- zinc blende indium(III) arsenide, germanium at the indium position, charge state +1: r2SCAN + T-matrix (remark: not checked against measurements; the defect's scattering is probably a little low; a charged defect's resonance can depend on the cell's size; the host's gap nearly or wholly closes in this functional) lowest resonance frequency of phonon scattering from scattering phase shifts, sharp and broad resonances alike 2.4 THz
- rhombohedral lanthanum aluminum oxide, missing aluminum atom, spin state with total moment 1 μB for defect charge -2 and 0 μB for defect charge -3: DFT-HSE06 (remark: one charge is never the lowest (negative U); such values missed their lab check) relaxation energy in charge state -2, from the equilibrium geometry of charge state -3 0.80 eV, S_HR in charge state -2, from the geometry of charge state -3 24, 1D effective phonon energy ħΩ, charge -2, -2/-3 CCD 24 meV, relaxation energy in charge state -3, from the equilibrium geometry of charge state -2 1.47 eV, S_HR in charge state -3, from the geometry of charge state -2 44, 1D effective phonon energy ħΩ, charge -3, -2/-3 CCD 29 meV
- H interstitial in an amorphous Ga-Zn mixed oxide (Ga:Zn = 1:1 by moles of metal), 162-atom model no. 7: DD-PBE0 + transition-state theory with r2SCAN prefactors (remark: a learned potential made the glass; the activation energy is too high, to judge by measurements) activation energy for defect diffusion (charge +1, 100–400 °C) 1.14 eV, log10 of the frequency factor D_0 for diffusion in cm²/s, charge +1, 100–400 °C -2.1
- InGaZnO4 in a low-density amorphous state at 4.75 g/cm³, O atom (neighbours Ga at 1.89 Å (which has 4 O), Ga at 1.91 Å (4 O), Zn at 1.95 Å (4 O); 2.12 Å from the defect) at an O vacancy (charge +2; the missing O was bonded to 2 In and 1 Ga; nearest metals Ga at 2.0 Å, In at 2.4 Å, Zn at 2.8 Å, Ga at 2.8 Å and In at 2.8 Å): r2SCAN with a full core hole (remark: such values missed their lab check; a learned potential made the glass; includes a lasting rearrangement of the glass) O K-edge absorption onset shift relative to the same atom without the defect 0.28 eV, change in oxygen K-edge X-ray absorption centroid energy from that of the same atom without the defect -0.05 eV
- gas-phase dissociative electron attachment e⁻ + Ru(allyl)I(CO) → Ru(allyl)(CO) + I⁻: CCSD(T)//ωB97X-D3(BJ) (remark: not checked against measurements; some of this molecule's thresholds have a large triples correction) thermochemical threshold at 0 K 0.08 eV
- amorphous Ta2O5 with 4.7 OH groups/nm², Cl atom (bonded to Ta of the surface) of reacted SiH2Cl2 (split into ClH2Si (on O) and Cl (on Ta)), θ = 0.79 nm⁻²: PBEsol ΔSCF on r2SCAN+rVV10 geometries (remark: not checked against measurements; one small patch, and a learned potential made the glass; the surface is metastable, as it has a lower form; other products may be lower) Cl 2p3/2 binding energy shift relative to Cl bonded to Si in gas-phase SiH2Cl2 -3.85 eV
- amorphous Si2N2O with 1.7 NH2, 3.4 OH and 3.4 NH per nm², etch step (*O)Si(OH)3 + H2O(g) → *OH + Si(OH)4(g) (H2O breaking the last Si-O back bond, with a neighbouring group of the surface as the proton's relay; once the site has reacted with 2 H2O), at the Si that starts bonded to O at 1.62, O at 1.62, O at 1.63 and O at 1.63 Å, whose 1.62 Å bond breaks, 1.18 nm² cell: r2SCAN+rVV10 (remark: one patch of a glass that a learned potential made; one site of one small amorphous model; the surface is metastable, as it has a lower form) change in zero-point energy from the adsorbed reactant to the transition state -0.09 eV, zero-point energy correction to the TS energy with respect to the isolated reactants 0.02 eV, vibrational zero-point correction to ΔE_ads of the unreacted molecule 0.11 eV
- (001)-oriented polar orthorhombic ZrO2 (space group Pca2_1) between short-circuited (110)-oriented tungsten electrodes, 8 cation planes thick, bcc W strained to fit the film, abrupt single-domain model, polarization counted from cubic fluorite, with 1 O added for each outermost cation at its top interface, polarized away from the top interface: RPBE on r2SCAN+rVV10 geometries (remark: the same calculation in HSE06 missed its lab check) electron Schottky barrier height with polarization pointing away from the interface 1.65 eV, electron injection barrier at the electrode to which the polarization points 1.73 eV, hole barrier height for polarization directed away from the interface 2.29 eV, Φ_p (P pointing toward the interface) 2.22 eV